First-principles data

MS-PBEl gives WTa (Pmm2, #25) (remark: doubtful: it includes the strain energy of another functional's geometry) a ΔHf of 0.07 eV atom⁻¹.